Calculated properties

compound & space group & system & theory & D(E) averaged from about 0.4 eV below to about 0.4 eV above EF [states/eV per atom] \\
\hline
cubic TiNbMoCo & F4̄3m, no. 216 & - & WC & 0.704 \\
IrAgBi2O8 & P2/m & neutral iridium antisite on the bismuth site, periodic cell with 24 atoms & DFT-HSE06 & 0.337 \\